Formula  Space group  Case  Theory  Result
AcRh2  Fd-3m  -  PBEsol  net magnetic moment 0.00 μB per atom
Nb2O3BrCl3  Pna21  -  HSE06  calculated band gap 3.21 eV
Na2BeSiO4  Cm  -  r²SCAN  net magnetic moment 0.00 μB per atom
Ba2ThS3  P-3m1  wavelength: 633, thickness: 200  PBEsol, for the best-conducting or the mean polarisation  energy of the lowest plasmon for the best-conducting or the mean polarisation 1.71 eV
CsPbSb  Cmc21  temperature: 600  a constant relaxation time in r2SCAN with spin-orbit coupling  Seebeck coefficient without doping at 600 K 15 μV/K
NaSrHg2  P4/mmm  -  r²SCAN  width of the hyperbolic range of photon energy 0.00 eV; chroma C* 17; lightness L* 88; redness a* 0.00; yellowness b* 17; least plasma energy over polarisations 5.58 eV
monoclinic NaSbS2  C2/c  gap: HSE06, wavelength: 589, thickness: 500  r2SCAN+rVV10 with independent particles and HSE06's gap, at long wavelengths  long-wave refractive index by independent particles 2.79; long-wave birefringence by independent particles 0.403
LaIr2Si2N  I4/mmm  -  phonons alone in PBEsol, at 300 K  mean free path of electrons at 300 K 5.8 nm
CsKSn2O3  Cm  -  r²SCAN  electronic permittivity 4.39; lowest optical vibration at Γ 44 cm⁻¹; highest vibration at Γ, with the longitudinal shift 688 cm⁻¹
Ba2H3I  P-3m1  -  a symmetry test for piezoelectricity  size of the longitudinal piezoelectric coefficient d along c 0.0 pC/N; largest coupling of a longitudinal thickness vibration 0.0 %; largest longitudinal piezoelectric strain coefficient 0.0 pC/N; largest longitudinal piezoelectric stress coefficient 0.00 C/m²; largest longitudinal piezoelectric voltage coefficient 0 mV m/N; hydrostatic piezoelectric coefficient 0.0 pC/N
SrPdSb  P63/mmc  -  r2SCAN+rVV10  net magnetic moment 0.00 μB per atom
CaAl2As2  P63/mmc  -  a fit to the RPA's screening (on r2SCAN's bands)  inverse range of the screening 1.18 Å⁻¹